DFT results

At the DFT-PBEsol level, tetragonal TaTi [P4/nmm] (+3% biaxial strain in the (100) plane) shows a density of states within about 0.2 eV of the Fermi energy of 1.879 states/eV per atom, a ⟨vF⟩ of 3.147 10⁵ m/s, a total energy per atom referenced to zero strain of 15.67 meV per atom and an average of the two in-plane principal stresses (tension taken as positive) of 4.494 GPa.